Calculated properties

Sr3Lu2O5Te (space group P4/mmm) by SevenNet-l3i5 (machine-learned potential) → incompressibility 79 GPa
FePt₄Ru₃ (space group I4/mmm) by MACE-MPA-0 (machine-learned potential) (remark: not the ground state) → incompressibility 281 GPa
GeLi₂PbS₃Se (space group Cm) by GGA-PBEsol → incompressibility 42 GPa
Ba₂CuSe₃ (space group Immm) by MACE-MPA-0 (machine-learned potential) → incompressibility 37 GPa
H₆Li₂Pd (space group Fm3̄m) by GGA-PBEsol → incompressibility 33 GPa
TiAgNiAl (space group F-43m) by BEEF-vdW → incompressibility 132 GPa
Ca4Co4BCSi2 (space group C2/m) by PET-OMat-S (machine-learned potential) → incompressibility 83 GPa
Nb₂O₆Pb (space group C2/m) by AM05 → incompressibility 93 GPa